First-principles data

Task: estimate the r2SCAN-L result for tetragonal Ti2Co in I4/mmm.
Answer: mean density of states in a window of roughly ±0.2 eV centred on E_F 0.791 states/eV per atom, average electron speed at the Fermi level 3.296 10⁵ m/s, spin polarisation of the electronic states near the Fermi level -2.83 % and maximum site-projected spin moment 0.793 μB

Q: What does DFT (PBEsol) give for cubic Mn4Rh4Ir3RuSi4 in P-43m?
A: The enthalpy of formation is -0.49 eV atom⁻¹.

Task: estimate the DFT (r2SCAN) result for tetragonal ScPt5Sb in P4/mmm.
Answer: bulk modulus 193 GPa

Q: What does DFT (r2SCAN) give for monoclinic LaYbH2O4 in Pm (-2.4% isotropic strain within the (100) plane)?
A: The strong-absorption edge at α = 10 × 10⁴ cm⁻¹ is 5.487 eV, the R(589 nm) is 10.31 %, the refractive index n (λ = 589 nm) is 1.946, the optical constant k at λ = 589 nm is 0.000, the refractive index n (λ = 193 nm) is 2.522 and the optical constant k at λ = 193 nm is 0.569.

Q: What does hybrid DFT (HSE06) give for trigonal Mg3Cd3S4Se2 in P3m1 (-1.5% isotropic strain within the (0001) plane)?
A: The computed bandgap energy is 2.30 eV.

Task: estimate the DFT (r2SCAN) result for monoclinic Cr3Rh7 in C2/m (remark: not the ground state).
Answer: mean density of states in a window of roughly ±0.2 eV centred on E_F 0.952 states/eV per atom, spin polarisation of the electronic states near the Fermi level 30.75 % and maximum site-projected spin moment 2.955 μB

Task: estimate the r2SCAN+D3(BJ) result for trigonal Al3InS4F4 in P3m1.
Answer: bulk modulus 37 GPa

Task: estimate the DFT (PBEsol) result for orthorhombic MnPt2Ni3 in Pmmm (8 GPa).
Answer: a-axis length 2.641 angstrom, cell length b 3.456 angstrom, lattice parameter c 7.819 angstrom, calculated density 14.45 g/cm³, average nearest-neighbor distance ⟨d_NN⟩ 2.494 angstrom and minimum first-shell coordination distance d_min of Ni 2.410 angstrom

Task: estimate the MACE-MPA-0 (machine-learned potential) result for trigonal MnTaNb in P3m1.
Answer: C44 76.70 GPa, ν_H 0.376, aggregate compressional wave velocity V_P 4.677 km/s, transverse wave speed c_T in a polycrystalline solid 2.082 km/s and Debye characteristic temperature from elastic data 280.2 K

Q: What does AM05 give for SrPtIn6 in P4/mmm?
A: The mean density of states in a window of roughly ±0.2 eV centred on E_F is 0.333 states/eV per atom.

Q: What does DFT (PBEsol) give for monoclinic RbScI4O12 in C2?
A: The average volume per atom is 16.6 Å³/atom.

Task: estimate the rVV10 result for C8H8Br4 in P21/c (at 2 GPa).
Answer: hole effective mass m_h* harmonically averaged over directions 1.298 mₑ

Task: estimate the hybrid DFT (HSE06) result for orthorhombic Pb2GeBeTe4 in Cmmm.
Answer: computed direct band gap 0.731 eV

Task: estimate the DD-r2SCANH result for tetragonal carbon dioxide in P42/mnm (2 GPa).
Answer: computed direct band gap 12.30 eV

Q: What does rVV10 give for C2Cl4N3As in Cmcm?
A: The bulk modulus is 14 GPa.

Task: estimate the DFT (LDA) result for rhombohedral TaNbCN in R-3m (remark: doubtful: it includes the strain energy of another functional's geometry).
Answer: enthalpy of formation -1.03 eV atom⁻¹